Computed values

compound & space group & case & functional & static frequency of the lowest-lying zone-centre optic mode at room temperature by SCPH with a machine-learning interatomic potential [cm-1] \\
\hline
dolomite CaMg(CO3)2 & R-3 & temperature: 300 & PET-OMAD, anharmonic (SCPH), static frequency at 300 K, on a structure that the potential relaxed and DFT didn't & 139 \\
TiNiSi & F-43m & temperature: 300 & PET-OMAD, anharmonic (SCPH), static frequency at 300 K (on a structure that the potential relaxed and DFT didn't) & 297 \\